Q: What does r²SCAN give for ordered Hf₀.₂₅Zr₀.₇₅ (Pmmn)?
A: The reflectance trough wavelength is 740 nm and the dip reflectance is 59 %.

Q: What does r²SCAN give for Zn₃PtAc₂ (Pmm2)?
A: The reflectance trough wavelength is 420 nm and the dip reflectance is 36 %.

Task: estimate the r²SCAN result for SnCuLu (P6₃/mmc).
Answer: reflectance trough wavelength 460 nm and dip reflectance 36 %

Task: estimate the r²SCAN result for YPtAl3 (Pnma).
Answer: reflectance trough wavelength 480 nm and dip reflectance 45 %